Relaxed structures from a DFT study of Ta at the coincidence interface of Rh(111) with β-Si3N4(0001)

They can include metastable forms and reference structures, such as a clean host or a free molecule. Learned potentials proposed many of the starting structures, and made any amorphous part.

A periodic cell (N96Rh124Si72Ta), relaxed in r2SCAN with the first 67 atoms held:
293
Lattice="13.4368 0 0 -6.7184 11.6366 0 0 0 22.7301" pbc="T T T"
Rh 10.272 2.327 1.402
Rh 6.217 4.758 1.366
Rh -0.51 6.887 1.366
Rh 3.595 9.337 1.402
Rh -5.709 11.634 1.366
Rh -0.433 11.614 1.402
Rh -0.466 2.345 1.535
Rh 4.921 2.306 1.535
Rh 8.904 4.659 1.485
Rh 2.261 6.991 1.535
Rh -1.768 9.264 1.485
Rh 6.298 9.356 1.485
Rh 11.728 0.051 1.618
Rh 7.529 2.377 1.618
Rh 0.896 9.215 1.618
Rh 3.647 0.031 1.661
Rh 8.957 0.002 1.681
Rh 2.267 2.318 1.717
Rh -1.8 4.586 1.661
Rh 0.871 4.637 1.717
Rh 3.578 4.687 1.717
Rh -3.114 6.835 1.651
Rh 4.869 7.025 1.661
Rh 7.474 7.039 1.651
Rh -4.362 9.404 1.651
N 11.208 1.064 20.898
N 2.041 1.397 20.892
N 6.912 1.42 20.898
N 4.489 4.951 20.892
N 0.186 5.294 20.892
N 8.804 5.269 20.897
N -2.246 8.872 20.897
N 6.876 9.138 20.897
N 2.033 9.158 20.898
Si 5.164 1.6 20.961
Si -1.199 2.488 20.961
Si 9.484 3.67 20.998
Si -1.53 5.523 21.014
Si 5.545 6.323 21.014
Si 2.751 7.554 20.961
Si 5.152 9.348 20.998
Si -1.201 10.26 20.998
Si -4.018 11.432 21.014
N -2.229 3.908 21.07
N 4.496 7.736 21.07
N -2.269 11.634 21.07
N 2.239 3.881 22.198
N 8.957 0.002 22.286
Si 10.708 0.246 22.33
Si 7.87 1.396 22.33
Si 1.521 2.25 22.301
N -0.155 2.424 22.279
N 4.697 2.535 22.279
Si 4.01 4.075 22.301
Si 1.185 5.318 22.301
N 2.175 6.682 22.279
N -4.48 7.76 22.282
Si 1.574 10 22.33
N 9.006 2.753 22.417
Si 8.342 6.039 22.371
N 6.59 6.101 22.415
N -1.86 6.539 22.415
Si -2.683 8.087 22.371
Si 7.775 9.152 22.371
N 4.597 10.22 22.417
N -0.169 10.305 22.417
N -4.733 10.638 22.415
Rh 6.284 1.539 3.691
Rh 11.616 1.559 3.685
Rh 8.927 6.191 3.745
Rh -3.102 8.521 3.744
Rh 2.247 8.561 3.692
Rh 0.881 1.538 3.758
Rh 3.628 1.56 3.82
Rh 8.953 1.572 3.792
Rh -0.47 3.844 3.828
Rh 4.946 3.885 3.764
Rh 7.6 3.895 3.804
Rh 10.297 3.865 3.803
Rh -1.783 6.197 3.791
Rh 0.88 6.229 3.76
Rh 6.25 6.206 3.788
Rh 3.558 6.25 3.824
Rh -0.451 8.523 3.807
Rh 4.909 8.553 3.791
Rh 7.607 8.576 3.751
Rh -4.476 10.884 3.786
Rh -1.771 10.874 3.797
Rh 0.881 10.861 3.793
Rh 3.589 10.865 3.793
Rh 6.286 10.871 3.799
Rh 2.238 3.883 3.876
Rh 2.222 0.796 5.946
Rh 7.603 5.429 5.949
Rh -4.482 7.767 5.878
Rh -3.122 10.094 5.935
Rh 4.957 0.799 5.975
Rh 7.62 0.797 5.952
Rh 10.304 0.774 5.953
Rh 12.971 0.788 5.96
Rh 0.874 3.113 6.012
Rh 3.592 3.09 6.013
Rh 6.273 3.094 5.978
Rh 8.96 3.121 5.985
Rh 11.638 3.087 5.99
Rh -0.43 5.447 5.953
Rh 4.923 5.422 5.955
Rh 10.291 5.444 5.967
Rh 2.252 5.456 6.011
Rh -1.79 7.76 5.97
Rh 0.903 7.777 5.98
Rh 3.564 7.786 5.983
Rh 6.269 7.779 5.96
Rh -5.823 10.097 5.973
Rh -0.455 10.096 5.985
Rh 2.219 10.09 5.953
Rh 4.918 10.09 5.956
Rh 0.868 0.021 8.117
Rh 3.561 0.031 8.076
Rh 8.951 0.015 8.131
Rh 10.325 2.323 8.148
Rh 6.279 4.642 8.132
Rh -1.757 4.681 8.099
Rh -3.184 7.017 8.14
Rh -0.433 7.006 8.134
Rh 4.918 6.961 8.095
Rh 7.644 7.004 8.101
Rh -4.474 9.282 8.119
Rh 4.928 11.607 8.144
Rh 6.264 0.055 8.154
Rh 2.227 2.328 8.167
Rh 7.643 2.385 8.195
Rh 0.9 4.676 8.162
Rh 3.591 4.654 8.161
Rh 8.988 4.679 8.179
Rh -1.821 9.343 8.173
Rh 0.839 9.331 8.187
Rh 3.554 9.306 8.15
Rh 6.291 9.268 8.223
Rh -0.43 2.334 8.268
Rh 4.918 2.353 8.276
Rh 2.229 6.981 8.268
Rh 6.313 6.236 10.183
Rh -1.827 6.282 10.191
Rh -4.541 10.832 10.168
Rh 8.994 1.585 10.33
Rh 10.485 3.843 10.292
Rh 2.243 3.889 10.294
Rh 4.804 8.426 10.298
Rh 3.556 10.845 10.302
Rh 6.219 10.833 10.338
Rh 0.861 10.921 10.319
Rh -1.859 11.027 10.29
Rh 11.619 1.447 10.354
Rh 6.389 1.638 10.371
Rh -0.476 8.593 10.428
Rh 2.105 8.635 10.369
Rh 0.928 1.473 10.52
Rh 3.558 1.721 10.526
Rh -0.288 3.842 10.517
Rh 4.969 3.949 10.513
Rh 7.681 3.943 10.463
Rh 3.476 6.112 10.51
Rh 0.813 6.226 10.51
Rh 8.976 6.241 10.484
Ta 7.632 8.535 10.544
Rh -3.164 8.568 10.475
N 2.081 1.343 12.286
Si 9.316 3.67 12.324
N 4.495 4.994 12.281
N 0.149 5.263 12.273
N 8.633 5.255 12.288
Si -1.575 5.545 12.313
Si 5.599 6.349 12.324
N -2.202 8.707 12.309
Si 5.314 9.474 12.324
Si -1.151 10.066 12.326
Si -4.041 11.334 12.322
N 11.236 1.202 12.388
N 6.766 1.336 12.392
Si 5.073 1.527 12.377
Si -1.183 2.566 12.368
N 11.084 3.937 12.381
Si 2.83 7.495 12.369
N 4.593 7.827 12.395
N 2.134 9.044 12.392
N 7.003 9.082 12.39
N -2.256 11.473 12.384
N 2.242 3.864 13.584
N 2.245 11.62 13.616
Si 10.707 0.227 13.672
Si 7.878 1.368 13.677
Si 1.563 2.263 13.679
Si 3.968 4.079 13.676
Si 1.197 5.255 13.676
Si 8.232 6.129 13.725
N 8.977 7.709 13.715
Si -2.729 7.9 13.731
Si 1.573 9.995 13.676
N 4.768 10.287 13.746
N -0.169 2.496 13.772
N 4.635 2.461 13.772
N 8.877 2.814 13.754
N -2.019 6.329 13.787
N 6.516 6.319 13.793
N 2.26 6.641 13.77
Si 7.963 9.119 13.797
N -0.178 10.137 13.75
N -4.5 10.551 13.801
N 11.2 1.029 15.167
N 2.009 1.404 15.155
N 6.935 1.405 15.17
Si 5.193 1.601 15.188
Si -1.197 2.439 15.186
Si 9.438 3.665 15.18
N 11.194 3.852 15.157
N 4.484 4.897 15.152
N 0.228 5.294 15.151
N 8.724 5.27 15.175
Si -1.523 5.458 15.198
Si 5.507 6.329 15.199
Si 2.725 7.558 15.184
N 4.475 7.757 15.157
N -2.226 8.772 15.173
N 2.023 9.165 15.168
N 6.944 9.162 15.211
Si 5.197 9.369 15.182
Si -1.191 10.195 15.177
Si -3.982 11.438 15.202
N -2.232 11.623 15.156
Si 10.704 0.184 16.599
Si 7.918 1.404 16.601
Si 1.531 2.259 16.596
N -0.219 2.432 16.622
N 4.714 2.458 16.623
N 8.945 2.835 16.63
N 2.24 3.868 16.581
Si 3.989 4.06 16.596
Si 1.202 5.288 16.596
Si 8.249 6.135 16.613
N -2.002 6.329 16.634
N 6.495 6.311 16.638
N 2.226 6.719 16.623
N 8.961 7.745 16.622
Si -2.726 7.935 16.615
Si 7.923 9.165 16.642
Si 1.534 10.019 16.598
N -0.219 10.19 16.625
N 4.715 10.218 16.627
N -4.488 10.598 16.646
N 2.24 11.627 16.592
N 11.212 1.02 18.045
N 2.003 1.403 18.044
N 6.942 1.433 18.048
N 4.497 4.903 18.04
N 0.22 5.314 18.041
N 2.001 9.166 18.046
Si 5.19 1.603 18.065
Si -1.201 2.454 18.062
Si 9.451 3.679 18.076
N 11.198 3.874 18.088
N 8.723 5.28 18.055
Si -1.532 5.485 18.088
Si 5.523 6.333 18.088
Si 2.731 7.563 18.062
N 4.481 7.752 18.088
N -2.22 8.782 18.053
N 6.935 9.191 18.07
Si 5.184 9.361 18.078
Si -1.198 10.215 18.074
Si -3.987 11.438 18.092
N -2.239 11.63 18.089
Si 10.706 0.182 19.482
Si 7.925 1.421 19.482
Si 1.524 2.267 19.476
N -0.225 2.449 19.494
N 4.708 2.457 19.494
N 8.963 2.84 19.527
N 2.239 3.878 19.491
Si 3.992 4.064 19.477
Si 1.202 5.302 19.477
Si 8.258 6.142 19.494
N 6.509 6.315 19.534
N -2.007 6.354 19.532
N 2.235 6.726 19.496
N -4.478 7.756 19.519
Si -2.731 7.956 19.495
Si 7.913 9.168 19.503
Si 1.524 10.029 19.48
N -0.224 10.217 19.524
N 4.696 10.21 19.525
N -4.5 10.597 19.538
N 2.239 11.635 19.508

A periodic cell (N96Rh124Si72Ta), relaxed in r2SCAN with the first 67 atoms held:
293
Lattice="13.4368 0 0 -6.7184 11.6366 0 0 0 22.7301" pbc="T T T"
Rh 10.272 2.327 1.402
Rh 6.217 4.758 1.366
Rh -0.51 6.887 1.366
Rh 3.595 9.337 1.402
Rh -5.709 11.634 1.366
Rh -0.433 11.614 1.402
Rh -0.466 2.345 1.535
Rh 4.921 2.306 1.535
Rh 8.904 4.659 1.485
Rh 2.261 6.991 1.535
Rh -1.768 9.264 1.485
Rh 6.298 9.356 1.485
Rh 11.728 0.051 1.618
Rh 7.529 2.377 1.618
Rh 0.896 9.215 1.618
Rh 3.647 0.031 1.661
Rh 8.957 0.002 1.681
Rh 2.267 2.318 1.717
Rh -1.8 4.586 1.661
Rh 0.871 4.637 1.717
Rh 3.578 4.687 1.717
Rh -3.114 6.835 1.651
Rh 4.869 7.025 1.661
Rh 7.474 7.039 1.651
Rh -4.362 9.404 1.651
N 11.208 1.064 20.898
N 2.041 1.397 20.892
N 6.912 1.42 20.898
N 4.489 4.951 20.892
N 0.186 5.294 20.892
N 8.804 5.269 20.897
N -2.246 8.872 20.897
N 6.876 9.138 20.897
N 2.033 9.158 20.898
Si 5.164 1.6 20.961
Si -1.199 2.488 20.961
Si 9.484 3.67 20.998
Si -1.53 5.523 21.014
Si 5.545 6.323 21.014
Si 2.751 7.554 20.961
Si 5.152 9.348 20.998
Si -1.201 10.26 20.998
Si -4.018 11.432 21.014
N -2.229 3.908 21.07
N 4.496 7.736 21.07
N -2.269 11.634 21.07
N 2.239 3.881 22.198
N 8.957 0.002 22.286
Si 10.708 0.246 22.33
Si 7.87 1.396 22.33
Si 1.521 2.25 22.301
N -0.155 2.424 22.279
N 4.697 2.535 22.279
Si 4.01 4.075 22.301
Si 1.185 5.318 22.301
N 2.175 6.682 22.279
N -4.48 7.76 22.282
Si 1.574 10 22.33
N 9.006 2.753 22.417
Si 8.342 6.039 22.371
N 6.59 6.101 22.415
N -1.86 6.539 22.415
Si -2.683 8.087 22.371
Si 7.775 9.152 22.371
N 4.597 10.22 22.417
N -0.169 10.305 22.417
N -4.733 10.638 22.415
Rh 6.278 1.522 3.69
Rh 11.608 1.538 3.689
Rh 8.916 6.174 3.741
Rh -3.115 8.511 3.742
Rh 2.239 8.547 3.69
Rh 7.596 8.563 3.749
Rh 0.872 1.512 3.754
Rh 3.621 1.542 3.825
Rh 8.943 1.551 3.799
Rh -0.481 3.828 3.816
Rh 10.287 3.848 3.796
Rh 4.939 3.869 3.763
Rh 7.592 3.88 3.803
Rh -1.787 6.182 3.787
Rh 0.875 6.215 3.769
Rh 3.551 6.236 3.818
Rh 6.243 6.193 3.79
Rh -0.456 8.51 3.805
Rh 4.897 8.54 3.796
Rh 0.874 10.842 3.795
Rh 3.579 10.845 3.804
Rh 6.269 10.849 3.806
Rh -4.484 10.866 3.789
Rh -1.78 10.858 3.805
Rh 2.234 3.87 3.87
Rh 2.208 0.772 5.945
Rh -1.818 7.741 5.938
Rh 8.935 7.747 5.869
Rh 10.289 0.742 5.956
Rh 4.936 0.77 5.99
Rh 7.604 0.768 5.959
Rh 12.954 0.758 5.985
Rh 0.86 3.071 5.967
Rh 3.574 3.07 6.01
Rh 6.259 3.073 5.973
Rh 8.948 3.097 5.98
Rh 11.623 3.056 5.972
Rh -0.444 5.419 5.953
Rh 2.231 5.426 6.013
Rh 4.905 5.396 5.953
Rh 7.59 5.413 5.96
Rh 10.279 5.418 5.955
Rh 0.879 7.747 5.991
Rh 3.551 7.759 5.968
Rh 6.258 7.751 5.954
Rh -3.151 10.065 5.961
Rh -0.475 10.063 5.997
Rh 2.204 10.059 5.96
Rh 4.917 10.059 5.992
Rh 7.601 10.08 5.966
Rh 3.528 0.007 8.093
Rh 2.201 2.305 8.146
Rh 10.305 2.268 8.147
Rh -1.784 4.636 8.084
Rh 6.255 4.609 8.129
Rh 4.908 6.924 8.095
Rh -3.193 6.993 8.104
Rh 7.639 6.988 8.119
Rh -4.497 9.248 8.135
Rh -5.863 11.624 8.133
Rh 2.219 11.592 8.145
Rh 6.253 0.01 8.16
Rh -0.462 2.269 8.201
Rh 7.624 2.334 8.166
Rh 3.567 4.632 8.173
Rh 8.974 4.648 8.173
Rh 0.88 4.669 8.194
Rh -0.45 6.969 8.159
Rh 2.23 6.954 8.248
Rh 6.248 9.243 8.181
Rh -1.846 9.309 8.178
Rh 0.82 9.284 8.211
Rh 3.533 9.255 8.156
Rh 4.921 11.541 8.204
Rh 4.899 2.326 8.268
Rh -1.894 6.196 10.177
Rh 6.348 6.172 10.178
Rh -4.534 10.798 10.189
Rh 8.964 1.5 10.301
Rh -0.406 3.739 10.321
Rh 2.209 3.814 10.281
Rh 10.41 3.79 10.294
Rh 4.787 8.355 10.297
Rh -1.881 11.02 10.29
Rh 11.582 1.348 10.365
Rh 6.377 1.596 10.357
Rh 7.658 3.866 10.394
Rh 2.044 8.527 10.411
Rh 0.809 10.838 10.353
Rh 3.536 10.765 10.356
Rh 0.902 1.462 10.542
Rh 3.533 1.677 10.513
Rh 4.948 3.951 10.5
Ta 0.738 6.157 10.5
Rh 8.935 6.186 10.475
Rh -3.186 8.541 10.451
Rh -0.583 8.502 10.502
Rh 7.578 8.481 10.464
Rh 6.244 10.752 10.458
Rh 3.344 6.079 10.584
N 2.091 1.387 12.284
Si -1.139 2.559 12.343
Si 9.354 3.737 12.341
N 4.489 5.026 12.275
N 8.709 5.318 12.329
Si -1.532 5.569 12.319
Si 5.639 6.348 12.316
N -2.097 8.718 12.254
N 6.992 9.293 12.278
Si 5.279 9.501 12.326
Si -1.085 10.132 12.322
Si -4.006 11.389 12.312
N 11.275 1.207 12.395
N 6.784 1.395 12.391
Si 5.092 1.577 12.366
N 11.149 3.947 12.364
N 0.216 5.468 12.356
Si 2.9 7.548 12.426
N 4.65 7.836 12.395
N 2.236 9.122 12.403
N -2.222 11.51 12.384
N 8.979 0.03 13.625
N 2.252 3.916 13.605
Si 10.722 0.258 13.682
Si 7.898 1.415 13.674
Si 1.582 2.309 13.684
Si 3.981 4.115 13.679
Si 1.235 5.329 13.736
Si 8.274 6.199 13.73
N -4.444 7.794 13.66
Si -2.7 7.943 13.694
Si 7.967 9.205 13.707
Si 1.611 10.038 13.694
N -0.148 2.536 13.766
N 4.641 2.495 13.767
N 8.908 2.854 13.75
N -2.021 6.357 13.783
N 6.547 6.355 13.789
N 2.312 6.7 13.815
N -0.14 10.169 13.761
N 4.756 10.307 13.758
N -4.461 10.604 13.782
N 4.511 0.018 15.153
N 11.221 1.062 15.17
N 2.03 1.44 15.154
N 6.952 1.447 15.165
Si 5.209 1.633 15.182
Si -1.18 2.476 15.18
Si 9.455 3.708 15.181
N -2.225 3.89 15.155
N 4.509 4.928 15.154
N 0.243 5.341 15.18
N 8.75 5.319 15.178
Si -1.513 5.498 15.199
Si 5.534 6.36 15.198
Si 2.761 7.604 15.223
N 4.508 7.792 15.175
N -2.205 8.802 15.154
N 2.051 9.204 15.187
N 6.968 9.209 15.157
Si 5.221 9.403 15.18
Si -1.169 10.225 15.178
Si -3.959 11.474 15.194
N 8.973 0.021 16.597
Si 10.72 0.211 16.599
Si 7.932 1.436 16.598
Si 1.545 2.286 16.599
N -0.206 2.461 16.622
N 4.725 2.482 16.62
N 8.955 2.868 16.625
N 2.255 3.898 16.588
Si 4.005 4.086 16.596
Si 1.216 5.318 16.617
Si 8.265 6.164 16.618
N 6.511 6.337 16.642
N -1.994 6.358 16.636
N 2.245 6.746 16.641
N -4.463 7.774 16.604
Si -2.716 7.964 16.601
Si 7.936 9.193 16.605
Si 1.548 10.051 16.612
N -0.206 10.214 16.631
N 4.735 10.246 16.627
N -4.474 10.625 16.631
N 11.221 1.04 18.049
N 2.01 1.42 18.042
N 6.95 1.452 18.043
N 4.509 4.919 18.044
N -2.215 8.8 18.049
N 6.948 9.207 18.045
N 4.486 0.01 18.087
Si 5.197 1.619 18.06
Si -1.192 2.473 18.062
Si 9.46 3.699 18.077
N -2.231 3.893 18.087
N 0.226 5.333 18.05
N 8.734 5.301 18.057
Si -1.526 5.505 18.088
Si 5.533 6.351 18.09
Si 2.744 7.584 18.078
N 4.492 7.771 18.095
N 2.013 9.186 18.055
Si 5.198 9.38 18.074
Si -1.192 10.232 18.075
Si -3.982 11.454 18.087
N 8.961 0.008 19.511
Si 10.711 0.19 19.479
Si 7.928 1.43 19.481
Si 1.528 2.274 19.479
N -0.221 2.459 19.496
N 4.712 2.464 19.494
N 8.966 2.849 19.523
N 2.244 3.885 19.492
Si 3.997 4.071 19.475
Si 1.206 5.309 19.483
Si 8.262 6.152 19.497
N 6.514 6.325 19.538
N -2.005 6.364 19.534
N 2.24 6.732 19.499
N -4.476 7.765 19.514
Si -2.729 7.966 19.49
Si 7.913 9.177 19.493
Si 1.526 10.04 19.487
N -0.221 10.226 19.527
N 4.705 10.22 19.524
N -4.498 10.605 19.53

A periodic cell (N96Rh124Si72Ta), relaxed in r2SCAN with the first 67 atoms held:
293
Lattice="13.4368 0 0 -6.7184 11.6366 0 0 0 22.7301" pbc="T T T"
Rh 10.272 2.327 1.402
Rh 6.217 4.758 1.366
Rh -0.51 6.887 1.366
Rh 3.595 9.337 1.402
Rh -5.709 11.634 1.366
Rh -0.433 11.614 1.402
Rh -0.466 2.345 1.535
Rh 4.921 2.306 1.535
Rh 8.904 4.659 1.485
Rh 2.261 6.991 1.535
Rh -1.768 9.264 1.485
Rh 6.298 9.356 1.485
Rh 11.728 0.051 1.618
Rh 7.529 2.377 1.618
Rh 0.896 9.215 1.618
Rh 3.647 0.031 1.661
Rh 8.957 0.002 1.681
Rh 2.267 2.318 1.717
Rh -1.8 4.586 1.661
Rh 0.871 4.637 1.717
Rh 3.578 4.687 1.717
Rh -3.114 6.835 1.651
Rh 4.869 7.025 1.661
Rh 7.474 7.039 1.651
Rh -4.362 9.404 1.651
N 11.208 1.064 20.898
N 2.041 1.397 20.892
N 6.912 1.42 20.898
N 4.489 4.951 20.892
N 0.186 5.294 20.892
N 8.804 5.269 20.897
N -2.246 8.872 20.897
N 6.876 9.138 20.897
N 2.033 9.158 20.898
Si 5.164 1.6 20.961
Si -1.199 2.488 20.961
Si 9.484 3.67 20.998
Si -1.53 5.523 21.014
Si 5.545 6.323 21.014
Si 2.751 7.554 20.961
Si 5.152 9.348 20.998
Si -1.201 10.26 20.998
Si -4.018 11.432 21.014
N -2.229 3.908 21.07
N 4.496 7.736 21.07
N -2.269 11.634 21.07
N 2.239 3.881 22.198
N 8.957 0.002 22.286
Si 10.708 0.246 22.33
Si 7.87 1.396 22.33
Si 1.521 2.25 22.301
N -0.155 2.424 22.279
N 4.697 2.535 22.279
Si 4.01 4.075 22.301
Si 1.185 5.318 22.301
N 2.175 6.682 22.279
N -4.48 7.76 22.282
Si 1.574 10 22.33
N 9.006 2.753 22.417
Si 8.342 6.039 22.371
N 6.59 6.101 22.415
N -1.86 6.539 22.415
Si -2.683 8.087 22.371
Si 7.775 9.152 22.371
N 4.597 10.22 22.417
N -0.169 10.305 22.417
N -4.733 10.638 22.415
Rh 6.268 1.537 3.675
Rh 11.63 1.563 3.673
Rh -3.102 8.519 3.749
Rh 2.254 8.542 3.675
Rh 0.881 1.53 3.764
Rh 3.627 1.553 3.826
Rh 8.956 1.56 3.802
Rh -0.47 3.84 3.828
Rh 4.95 3.88 3.765
Rh 7.606 3.883 3.811
Rh 10.295 3.856 3.808
Rh -1.782 6.194 3.791
Rh 0.881 6.228 3.761
Rh 3.559 6.247 3.826
Rh 6.254 6.203 3.793
Rh 8.926 6.185 3.75
Rh -0.448 8.525 3.812
Rh 4.909 8.553 3.801
Rh 7.608 8.573 3.75
Rh -4.474 10.877 3.791
Rh -1.77 10.868 3.807
Rh 0.886 10.858 3.803
Rh 3.589 10.859 3.808
Rh 6.278 10.866 3.813
Rh 2.239 3.877 3.875
Rh 2.223 0.794 5.941
Rh -0.425 5.435 5.942
Rh 4.918 5.408 5.942
Rh 8.956 7.758 5.883
Rh 4.951 0.786 5.99
Rh 7.625 0.789 5.97
Rh 10.305 0.761 5.971
Rh 12.971 0.781 5.981
Rh 0.872 3.105 6.014
Rh 3.593 3.083 6.013
Rh 6.275 3.085 5.984
Rh 8.966 3.112 6
Rh 11.64 3.076 5.994
Rh 7.604 5.423 5.968
Rh 10.294 5.43 5.968
Rh 2.251 5.451 6.01
Rh -1.783 7.753 5.967
Rh 0.905 7.771 5.982
Rh 3.564 7.775 5.992
Rh 6.272 7.764 5.964
Rh -5.824 10.095 5.971
Rh -3.133 10.08 5.967
Rh -0.461 10.088 5.999
Rh 2.22 10.088 5.971
Rh 4.929 10.075 5.999
Rh 0.899 0.009 8.13
Rh 3.523 0.024 8.099
Rh -1.739 4.691 8.104
Rh 6.259 4.651 8.134
Rh 4.935 6.92 8.101
Rh -3.175 7.006 8.134
Rh -0.446 6.975 8.132
Rh 7.652 7.005 8.129
Rh -4.482 9.263 8.135
Rh 6.271 0.045 8.165
Ta 8.957 -0.001 8.183
Rh 2.23 2.328 8.164
Rh 10.338 2.304 8.168
Rh 7.648 2.377 8.206
Rh 3.584 4.645 8.158
Rh 0.903 4.662 8.16
Rh 8.995 4.671 8.186
Rh -1.825 9.335 8.185
Rh 0.831 9.311 8.207
Rh 3.544 9.288 8.166
Rh 6.263 9.269 8.186
Rh 4.953 11.582 8.205
Rh -0.43 2.32 8.271
Rh 4.922 2.341 8.272
Rh 2.227 6.968 8.268
Rh 6.346 6.198 10.191
Rh -1.824 6.275 10.193
Rh -4.522 10.802 10.19
Rh 2.243 3.878 10.296
Rh 10.474 3.854 10.303
Rh 4.822 8.4 10.303
Rh 0.872 10.904 10.349
Rh -1.855 11.017 10.301
Rh 11.647 1.405 10.37
Rh 9.007 1.549 10.352
Rh 6.398 1.628 10.372
Rh 2.11 8.601 10.368
Rh 3.558 10.817 10.351
Rh 0.934 1.466 10.51
Rh 3.552 1.705 10.511
Rh -0.296 3.823 10.511
Rh 4.982 3.949 10.508
Rh 7.69 3.928 10.476
Rh 3.464 6.101 10.514
Rh 0.805 6.212 10.504
Rh 8.995 6.209 10.454
Rh 7.593 8.497 10.468
Rh -3.157 8.565 10.465
Rh -0.527 8.575 10.461
Rh 6.273 10.773 10.461
N 2.077 1.365 12.282
Si 9.314 3.708 12.336
N 4.491 4.993 12.277
N 0.146 5.271 12.278
N 8.628 5.284 12.286
Si -1.575 5.556 12.319
Si 5.599 6.341 12.317
N -2.18 8.709 12.294
N 6.982 9.271 12.293
Si 5.276 9.473 12.335
Si -1.154 10.086 12.335
Si -4.026 11.369 12.32
N 11.222 1.215 12.395
N 6.772 1.352 12.396
Si 5.081 1.551 12.37
Si -1.195 2.58 12.37
N 11.08 3.953 12.39
Si 2.832 7.503 12.37
N 4.602 7.821 12.389
N 2.161 9.069 12.393
N -2.246 11.495 12.39
N 8.958 -0.001 13.62
N 2.238 3.877 13.588
Si 10.699 0.242 13.68
Si 7.877 1.385 13.682
Si 1.557 2.277 13.678
Si 3.965 4.088 13.677
Si 1.193 5.268 13.677
Si 8.229 6.167 13.716
N 8.957 7.754 13.673
Si -2.743 7.919 13.72
Si 7.947 9.178 13.72
Si 1.578 10.007 13.68
N -0.176 2.505 13.771
N 4.635 2.473 13.77
N 8.876 2.831 13.753
N -2.034 6.346 13.788
N 6.512 6.343 13.786
N 2.256 6.656 13.769
N -0.174 10.147 13.751
N 4.735 10.291 13.751
N -4.48 10.578 13.789
N 4.491 -0.001 15.158
N 11.198 1.042 15.171
N 2.009 1.417 15.152
N 6.934 1.419 15.171
Si 5.193 1.613 15.187
Si -1.2 2.452 15.187
Si 9.434 3.685 15.178
N 11.191 3.867 15.158
N 4.484 4.909 15.15
N 0.223 5.308 15.151
N 8.723 5.295 15.164
Si -1.529 5.474 15.197
Si 5.505 6.343 15.196
Si 2.723 7.569 15.186
N 4.472 7.768 15.157
N -2.232 8.786 15.165
N 2.021 9.175 15.17
N 6.942 9.189 15.166
Si 5.193 9.381 15.178
Si -1.191 10.205 15.177
Si -3.978 11.453 15.198
N 8.957 0 16.593
Si 10.703 0.192 16.601
Si 7.918 1.416 16.601
Si 1.53 2.268 16.596
N -0.221 2.442 16.622
N 4.713 2.467 16.622
N 8.94 2.85 16.626
N 2.239 3.879 16.58
Si 3.988 4.07 16.595
Si 1.199 5.298 16.595
Si 8.247 6.148 16.608
N -2.005 6.341 16.635
N 6.493 6.323 16.634
N 2.224 6.727 16.622
N -4.48 7.757 16.606
Si -2.731 7.947 16.61
Si 7.919 9.177 16.61
Si 1.532 10.028 16.6
N -0.221 10.197 16.625
N 4.716 10.226 16.625
N -4.49 10.609 16.636
N 11.211 1.027 18.047
N 2.001 1.409 18.041
N 6.941 1.439 18.047
N 4.497 4.909 18.04
N 0.218 5.321 18.041
N 2.001 9.172 18.047
N 4.477 -0.001 18.087
Si 5.188 1.609 18.063
Si -1.202 2.461 18.063
Si 9.45 3.688 18.075
N -2.241 3.881 18.087
N 8.722 5.289 18.05
Si -1.533 5.493 18.088
Si 5.522 6.339 18.087
Si 2.73 7.569 18.063
N 4.48 7.758 18.087
N -2.224 8.789 18.051
N 6.936 9.196 18.051
Si 5.185 9.367 18.074
Si -1.201 10.22 18.074
Si -3.991 11.443 18.088
N 8.957 0.001 19.509
Si 10.706 0.184 19.482
Si 7.925 1.424 19.482
Si 1.524 2.269 19.477
N -0.226 2.452 19.494
N 4.708 2.46 19.494
N 8.961 2.844 19.524
N 2.239 3.88 19.491
Si 3.992 4.066 19.477
Si 1.201 5.305 19.477
Si 8.258 6.146 19.493
N 6.508 6.319 19.533
N -2.008 6.358 19.533
N 2.234 6.728 19.494
N -4.48 7.759 19.514
Si -2.733 7.96 19.494
Si 7.909 9.171 19.494
Si 1.523 10.032 19.481
N -0.225 10.22 19.524
N 4.698 10.213 19.524
N -4.503 10.6 19.534
